First-principles data

## a 5-layer stack of WS2 in AbA BcB CaC AbA BaB stacking, sites lettered from the bottom, anions in capitals
r2SCAN+rVV10 results
spacing between the facing atomic planes of layers 1 and 2 (from the bottom): 3.128 Å
spacing between the facing atomic planes of layers 2 and 3 (from the bottom): 3.118 Å
spacing between the facing atomic planes of layers 3 and 4 (from the bottom): 3.117 Å
spacing between the facing atomic planes of layers 4 and 5 (from the bottom): 3.135 Å

## a 5-layer stack of MoS2 in AbA CaC AbA BcB CbC stacking, sites lettered from the bottom, anions in capitals
rev-vdW-DF2 results
remark: not checked against measurements
spacing between the facing atomic planes of layers 1 and 2 (from the bottom): 3.019 Å
spacing between the facing atomic planes of layers 2 and 3 (from the bottom): 3.017 Å
spacing between the facing atomic planes of layers 3 and 4 (from the bottom): 3.016 Å
spacing between the facing atomic planes of layers 4 and 5 (from the bottom): 3.041 Å

## 4-layer stack of BN in Ab Bc Cb Ba stacking, sites lettered from the bottom, anions in capitals
optB86b-vdW results
remark: not checked against measurements
spacing between the facing atomic planes of layers 1 and 2 (from the bottom): 3.259 Å
spacing between the facing atomic planes of layers 2 and 3 (from the bottom): 3.264 Å
spacing between the facing atomic planes of layers 3 and 4 (from the bottom): 3.255 Å

## a 4-layer stack of WSe2 in AbA CaC BcB CbC stacking, sites lettered from the bottom, anions in capitals
DFT (LDA) results
remark: not checked against measurements
spacing between the facing atomic planes of layers 1 and 2 (from the bottom): 3.082 Å
spacing between the facing atomic planes of layers 2 and 3 (from the bottom): 3.089 Å
spacing between the facing atomic planes of layers 3 and 4 (from the bottom): 3.066 Å